Calculated properties

compound & space group & case & theory & remark & result \\
\hline
AgYSSe & Cmm2, No. 35 & +1.5% strain applied along the [010] axis & r2SCAN+D3(BJ)-ATM & doubtful & ε(0) 17.4 \\
rubidium potassium rhenium oxide RbK2ReO4 & I-4, No. 82 & ε_biax = +1.6% in the (001) plane & SevenNet-0 (machine-learned potential) & - & energy difference ΔE with respect to the unstrained lattice 1.420 meV atom⁻¹; direction-averaged in-plane stress σ_ip (positive for tension) 0.603 GPa \\
K2NiF4-type Ca2SiO4 & I4/mmm & +3% shear strain between [001] and [100] & r²SCAN & without LO-TO splitting & highest Γ-point phonon frequency 742 cm^-1 \\
ordered Mg0.5Cd0.5S & P-4m2, No. 115 & ε_biax = -3.6% in the (001) plane & r²SCAN & - & unit cell dimension a 3.939 angstrom; unit cell dimension c 6.029 angstrom; crystal density 3.565 g cm⁻³; ⟨d_NN⟩ 2.456 angstrom; shortest Mg nearest-neighbour distance 2.432 angstrom; maximum first-shell bond length around magnesium 2.432 angstrom \\